{"compound": "clean (111) surface of copper", "system": "reaction SiH3(NiPr2) → SiH2(NiPr2)* + H* (SiH3(NiPr2) = (diisopropylamino)silane) at a full inhibitor layer of aniline (bound by aniline → C6H6N* + ½ H2; 5.4 per nm²), less one molecule per cell,, simulation cell cross-section 1.48 nm²", "method": "rev-vdW-DF2//r2SCAN+rVV10", "remark": "not checked against measurements; from a constrained structure, not a true saddle", "transition-state energy referenced to the reactants at infinite separation [eV]": 1.98, "E_a from the adsorbed state [eV]": 2.35}
{"compound": "reaction Pt(CH3)2(Cp)* → Pt(CH3)(Cp)* + CH3* on Si-terminated PtSi(011) (axes b < a < c)", "method": "RPBE//rev-vdW-DF2", "remark": "the barrier may be far too high, as the path may not begin at the reactant's lowest pose", "activation barrier relative to the adsorbed reactant [eV]": 0.57}